Simulation summary

r²SCAN gives LaMn4Al8 in I4/mmm a La-site Vzz of 3.67 ×10²¹ V/m², a La quadrupolar asymmetry parameter ηQ of 0.00, a magnitude of the La quadrupole coupling constant of 18.3 MHz, a highest ν_NQR(La) of 3.92 MHz, a Mn-site Vzz of -3.28 ×10²¹ V/m² and a Mn quadrupolar asymmetry parameter ηQ of 0.63.
r²SCAN+U gives BaYCuCoO5 in P4mm a Cu-site Vzz of -8.36 ×10²¹ V/m², a Cu quadrupolar asymmetry parameter ηQ of 0.00, a magnitude of the Cu quadrupole coupling constant of 44.5 MHz, a highest ν_NQR(Cu) of 22.2 MHz, a Co-site Vzz of 18.6 ×10²¹ V/m² and a Co quadrupolar asymmetry parameter ηQ of 0.00.